Relaxed structures from a DFT study of these cases:
- bulk wurtzite Ga0.67Sc0.33N; ordered alloy with zigzag chains of the rarer cation, stress-free
- bulk rock-salt ZrN; stress-free
- a shorted capacitor of wurtzite Ga0.67Sc0.33N (0001) between N-ended ZrN(111) electrodes; 8 cation planes thick, ordered alloy with zigzag chains of the rarer cation, rock-salt ZrN strained to fit the film, abrupt single-domain model

They can include metastable forms, forms that only their symmetry keeps from distorting, and reference structures, such as a clean host or a free molecule. Many lattices were held, and may come from another functional. Learned potentials proposed many of the starting structures, and made any amorphous part.

A periodic stack of film and electrode (16 Ga, 42 N, 8 Sc and 15 Zr atoms), relaxed in r2SCAN+rVV10 with its third lattice vector free:
81
Lattice="5.7246 0 0 -2.8623 4.9581 0 -2.7328 1.6578 35.9419" pbc="T T T"
N 2.944 1.823 1.919
N 0.082 3.141 1.921
N 2.705 4.961 2.087
Sc -0.915 4.961 2.324
Ga -0.985 1.693 2.587
Ga 1.879 3.27 2.587
N -1.044 1.768 4.527
N 1.819 3.204 4.527
N -0.873 4.965 4.554
Sc -2.906 4.965 5.009
Ga 2.84 1.671 5.112
Ga -0.023 3.303 5.11
N 2.91 1.752 7.077
N 0.048 3.222 7.076
N -2.957 4.966 7.177
Sc -0.926 4.966 7.639
Ga -0.972 1.686 7.669
Ga 1.891 3.288 7.67
N -1.043 1.754 9.639
N 1.82 3.219 9.639
N -0.902 4.966 9.796
Ga 2.846 1.697 10.249
Ga -0.017 3.277 10.246
Sc -2.943 4.966 10.222
N 2.917 1.762 12.209
N 0.054 3.207 12.207
N -2.962 4.963 12.398
Ga -0.984 1.706 12.835
Ga 1.878 3.262 12.836
Sc -0.901 4.963 12.769
N -1.062 1.785 14.79
N 1.8 3.186 14.79
N -0.873 4.964 14.938
Sc -2.949 4.964 15.251
Ga 2.845 1.697 15.426
Ga -0.017 3.274 15.426
N 2.91 1.771 17.397
N 0.048 3.196 17.397
N -3.004 4.962 17.373
Sc -0.973 4.963 17.841
Ga -0.968 1.651 17.97
Ga 1.894 3.315 17.971
N -0.973 1.657 19.947
N 1.891 3.305 19.946
N -0.969 4.96 19.954
Zr 2.843 1.653 20.91
Zr -0.018 3.307 20.906
Zr -2.878 4.96 20.892
N 0.939 1.658 22.282
N -1.927 3.307 22.284
N 0.947 4.957 22.284
Zr -0.96 1.652 23.645
Zr 1.897 3.311 23.646
Zr -0.972 4.959 23.649
N 2.855 1.657 24.922
N -0.005 3.308 24.925
N -2.87 4.957 24.926
Zr 0.937 1.652 26.174
Zr -1.901 3.304 26.176
Zr 0.966 4.965 26.175
N -0.956 1.655 27.453
N 1.905 3.314 27.512
N -0.958 4.953 27.511
Zr 2.813 1.654 28.943
Zr 0.034 3.354 28.988
Zr -2.829 4.911 28.993
N 0.863 1.655 29.851
N -1.855 3.2 29.865
N 1.006 5.066 29.864
Zr -0.99 1.658 31.639
N -0.024 3.255 32.464
N -2.886 5.017 32.461
N 2.96 1.658 32.677
Zr 1.895 3.339 33.11
Zr -0.968 4.935 33.11
N 1.903 3.418 35.189
N -0.96 4.858 35.189
N -0.828 1.659 35.833
Sc 2.895 1.659 35.911
Ga 0.072 3.335 35.926
Ga -2.791 4.94 35.928
